Computed values

PBE run on LiCuH2 in No. 122, (110) surface plane, thickness t = 6.0 Å finished: electron affinity (EA) = 2.60 eV
HSE06 run on silicon carbide in No. 12, (100) surface plane, thickness t = 19.9 Å finished: calculated bandgap energy = 1.35 eV [observed: bulk SiC (α (hexagonal), P63mc): band gap = 3.0 eV]